First-principles data

pristine Ru(0001), reaction HfCp(NMe2)3 → C11H22HfN3* + H* (by C-H scission; HfCp(NMe2)3 = (cyclopentadienyl)tris(dimethylamido)hafnium) at a full inhibitor layer of ethanethiol (bound by EtSH → C2H5S* + ½ H2; 6.3 per nm²), less one molecule per cell,, 1.57 nm² cell | r²SCAN+rVV10 (remark: an unconfirmed saddle; the inhibitors move aside, over an unknown barrier) | transition-state Bader charge of the reacting Ru atom: -0.03 e | transition-state Bader charge of the reacting C atom: 0.57 e | transition-state Bader charge of the reacting H atom: -0.21 e